Computed values

Formula	Space group	Method	Remark	Alloy formation enthalpy from the R3m parent compounds Al₄P₃As and Al₄P₃Sb [meV/atom]
rhombohedral Al₈AsP₆Sb	R3m, #160	r²SCANh	doubtful: it includes the strain energy of another functional's geometry	7.367